DFT results

| compound | symmetry | case | experiment | theory | remark | result |
|---|---|---|---|---|---|---|
| Hf8C3N5 | Im-3m | spin-paired calculation | - | r2SCAN | - | formation energy from the elements -1.65 eV atom⁻¹ |
| TaCu3Se2S2 | Pmn21 | - | - | HSE06 | - | theoretical minimum direct energy gap 1.68 eV |
| Ni8GeSi7 | P-1 | (02-1)-oriented surface, spin-paired calculation | - | r2SCAN | - | workfunction 4.94 eV |
| Hg2K4PoSe | R-3m | - | - | r2SCAN+rVV10 | - | net spin moment 0.00 μB/atom |
| WPt3Ta3Se6S8 | P-3 | - | - | r2SCAN | - | net spin moment 0.00 μB/atom |
| W2ZnSrNa8N8 | C2 | - | - | the study of doping limits (r2SCAN, against HSE06's band edges) | - | n-type doping limit below the CBM 0.85 eV |
| Zr6GeSi | P-4 | - | - | r2SCAN | - | formation energy from the elements -0.58 eV atom⁻¹ |
| Bi2Si2O7 | C2/m | - | - | HSE06 | - | theoretical bandgap 3.48 eV |
| Pt6IrGe | Fm-3m | (110)-oriented surface | - | r2SCAN | - | E_surf 1.69 J m-2 |
| Pr2Si2O7 | P-1 | (001)-oriented surface, against: SiC | - | r2SCAN | 4f levels left out | semi-local DFT ionization potential (IP) 6.95 eV; EA (semi-local DFT) 1.66 eV |
| Th2KONF4 | I-4m2 | (001)-oriented surface | - | r2SCAN+rVV10 | - | IP 2.04 eV |
| WLaB4 | Pbam | - | - | r2SCAN | - | electronic part of the relative permittivity at the r²SCAN level 27.46 |
| Tb6Pt4Sn3 | I4/mcm | - | - | r2SCAN | - | mean atomic volume 24.2 Å³/atom |
| ZrCa2O3 | P63/mmc | - | - | r2SCAN | - | rigidity modulus 105 GPa; tensile modulus 257 GPa |
| Ag2Ir4Sc5Na | P4/mmm | - | - | r2SCAN | - | formation energy from the elements -0.79 eV atom⁻¹ |
| Ta3C2N | Immm | - | - | r2SCAN | - | formation energy from the elements -0.83 eV atom⁻¹ |
| K2BaV2(PO4)4 | C2/m | - | - | r2SCAN+U | - | O vacancy formation energy E_vac at the surface 4.53 eV |
| Ta2Cs3As4O12Cl | R-3m | germanium dopant on an arsenic site | - | r2SCAN, against HSE06's band edges | - | donor energy level below the bottom of the conduction band 2.85 eV; trap depth of the deepest defect level, relative to the nearest band edge 1.71 eV; acceptor ionization energy ΔEA from the valence band edge 1.71 eV |
| AgY4Si3As2 | R-3m | neutral yttrium vacancy defect | - | r2SCAN | - | ΔM_tot per vacancy 0.00 μB |
| Ag2CdGeS4 | Pmn21 | - | density = 4.8334 g/cm³ (orthorhombic, Pmn2_1, X-ray density) | r2SCAN | - | ρ_calc 4.78 g/cc; energy above the convex hull of competing phases -10 meV atom⁻¹; cohesive energy (E_coh) 3.26 eV atom⁻¹ |
| GaSc7N7 | P4/mmm | - | - | r2SCAN | - | K0 171 GPa |
| Hf9Zn8N18 | P3m1 | (21-31)-oriented surface | - | r2SCAN | - | E_surf 1.46 J m-2 |
| Bi4Nb10TcTeO36 | P-1 | - | - | r2SCAN | - | rigidity modulus 73 GPa; tensile modulus 177 GPa |
| W3TaHf2 | P63/mmc | - | - | r2SCAN | - | ρ_calc 16.21 g/cc; energy above the convex hull of competing phases 33 meV atom⁻¹; cohesive energy (E_coh) 7.54 eV atom⁻¹; N(EF) 0.64 per eV per atom |
| InCsSb | C2/m | - | - | r2SCAN+rVV10 | - | ρ_calc 5.47 g/cc; energy above the convex hull of competing phases -40 meV atom⁻¹; cohesive energy (E_coh) 2.62 eV atom⁻¹ |
| Zn16Sn7TeO32 | C2/m | - | - | r2SCANh | - | mean atomic volume 11.6 Å³/atom |
| Co2Ta3Si | Fd-3m | - | - | r2SCAN | - | rigidity modulus 71 GPa; tensile modulus 193 GPa |
| ZrBaNaSbO6 | P4/nmm | - | - | r2SCAN | - | theoretical minimum direct energy gap 4.17 eV |
| Hf3Ti3In2B | P-62m | - | - | PBEsol | - | mean atomic volume 18.1 Å³/atom |
| GaAuS2 | Ibam | - | - | r2SCAN+rVV10 | - | ρ_calc 6.40 g/cc; energy above the convex hull of competing phases -8 meV atom⁻¹; cohesive energy (E_coh) 3.79 eV atom⁻¹ |
| Au2NiO2 | R-3m | - | - | r2SCAN | - | ρ_calc 12.62 g/cc; cohesive energy (E_coh) 4.01 eV atom⁻¹; N(EF) 0.35 per eV per atom |
| Te3SO12 | P-1 | - | - | r2SCAN+D4 | - | exfoliation energy (E_exf) 14.7 meV/Å²; exfoliation energy E_exf (dispersion term omitted) 3.4 meV/Å² |